DFT results

| crystal | space group | case | functional | remark | photon energy at which absorption reaches 1 per μm [eV] |
|---|---|---|---|---|---|
| Dy2S3 | R-3c | - | r²SCAN with independent particles and G0W0's gap, where absorption reaches 1 per μm | by direct transitions alone, 0.24 eV above the indirect gap | 4.32 |
| RuI3 | Pmmn | - | r²SCAN+rVV10 with independent particles and HSE06's gap, where absorption reaches 1 per μm | by direct transitions alone, 0.05 eV above the indirect gap | 1.08 |
| Mg3Al4C4S | P6_3/mmc | gap: HSE06, wavelength: 633, thickness: 500 | r²SCAN with independent particles and HSE06's gap, where absorption reaches 1 per μm | by direct transitions alone, 1.36 eV above the indirect gap | 3.88 |
| FeGaRh2O6 | Pc | - | r²SCAN+U with independent particles and r²SCAN+U's gap, where absorption reaches 1 per μm | by direct transitions alone, 0.04 eV above the indirect gap | 1.66 |
| Ga2Te3 | Imm2 | - | r²SCAN+rVV10 with independent particles and HSE06's gap, where absorption reaches 1 per μm | by direct transitions alone, 0.34 eV above the indirect gap | 1.29 |
| K2Te3 | Pnma | - | r²SCAN+rVV10 with independent particles and HSE06's gap, where absorption reaches 1 per μm | by direct transitions alone, 0.54 eV above the indirect gap | 1.80 |
| CuIn2Se3Cl | Cm | - | r²SCAN with independent particles and HSE06's gap, where absorption reaches 1 per μm | - | 1.34 |
| TbCuO3 | Pnma | - | r²SCAN+U with independent particles and r²SCAN+U's gap, where absorption reaches 1 per μm | by direct transitions alone, 0.16 eV above the indirect gap | 1.21 |
| Ti2O3 | Immm | - | r²SCAN+U with independent particles and r²SCAN+U's gap, where absorption reaches 1 per μm | 0.52 eV above the gap | 1.24 |
| Sb4B2O9 | P2_1 | gap: HSE06, wavelength: 589, thickness: 500 | r²SCAN with independent particles and HSE06's gap, where absorption reaches 1 per μm | by direct transitions alone, 0.23 eV above the indirect gap | 4.79 |
| chalcopyrite AgInSe2 | - | gap: HSE06, wavelength: 1550, thickness: 500 | r²SCAN+rVV10 with independent particles and HSE06's gap, where absorption reaches 1 per μm | - | 1.03 |
| InS | R-3m | - | r²SCAN+rVV10 with independent particles and HSE06's gap, where absorption reaches 1 per μm | - | 1.68 |
| YSb3Te7Se2 | C2221 | - | an independent-particle absorption spectrum (r²SCAN, shifted to HSE06's gap) | by direct transitions alone, 0.19 eV above the indirect gap | 1.27 |
| CuSbTeS | P3m1 | - | r²SCAN with independent particles and HSE06's gap, where absorption reaches 1 per μm | by direct transitions alone, 0.14 eV above the indirect gap | 1.38 |
| HoCuO3 | Pbcm | - | r²SCAN+U with independent particles and r²SCAN+U's gap, where absorption reaches 1 per μm | by direct transitions alone, 0.35 eV above the indirect gap | 1.62 |
| LiMg6Ga2AlTe9 | C222 | - | r²SCAN+rVV10 with independent particles and HSE06's gap, where absorption reaches 1 per μm | by direct transitions alone, 0.19 eV above the indirect gap | 1.25 |
| Al5Nb3O12 | P-3c1 | - | r²SCAN+rVV10 with independent particles and HSE06's gap, where absorption reaches 1 per μm | by direct transitions alone, 0.09 eV above the indirect gap | 2.67 |
| Fe2CrVO6 | R3 | - | r²SCAN+U with independent particles and r²SCAN+U's gap, where absorption reaches 1 per μm | by direct transitions alone, 0.08 eV above the indirect gap | 1.11 |
| KCu2ScB2S6 | P-3 | gap: HSE06, wavelength: 589, thickness: 500 | r²SCAN with independent particles and HSE06's gap, where absorption reaches 1 per μm | - | 2.90 |
| B-V2O5 | C2/c | gap: HSE06, wavelength: 248, thickness: 500 | r²SCAN+U with independent particles and HSE06's gap, where absorption reaches 1 per μm | by direct transitions alone, 0.20 eV above the indirect gap | 2.82 |
| KTaSeS | P63mc | - | r²SCAN+rVV10 with independent particles and HSE06's gap, where absorption reaches 1 per μm | by direct transitions alone, 0.51 eV above the indirect gap | 1.72 |
| SiC | P6_222 | gap: HSE06, wavelength: 589, thickness: 500 | r²SCAN with independent particles and HSE06's gap, where absorption reaches 1 per μm | by direct transitions alone, 2.38 eV above the indirect gap | 4.02 |
| LaBiTc2O10 | Pc | gap: HSE06, wavelength: 589, thickness: 500 | r²SCAN with independent particles and HSE06's gap, where absorption reaches 1 per μm | - | 3.29 |
| Na2Ca5Si4S8 | P-3m1 | - | r²SCAN+rVV10 with independent particles and HSE06's gap, where absorption reaches 1 per μm | - | 1.51 |